First-principles data

N2H4* → NH2NH* + H* on Rh(211) at a MeCp precoverage of 1.7 nm⁻², 1.78 nm² cell by optB88-vdW//rev-vdW-DF2 (remark: not checked against measurements; the layer has a lower arrangement that the search missed) => reaction energy (each species adsorbed separately) -0.45 eV
CCHCC* → CHCC* + C* on θ-CuAl2(101) (Al/Cu termination) by RPBE//rev-vdW-DF2 (remark: not checked against measurements; the surface itself rearranges) => reaction energy (each species adsorbed separately) -0.11 eV
reaction CHCHCHCHCH* + O* → CHCHCCHCH* + OH* on the Ir(100) surface by r2SCAN+rVV10//rev-vdW-DF2 (remark: not checked against measurements) => reaction energy (each species adsorbed separately) -1.07 eV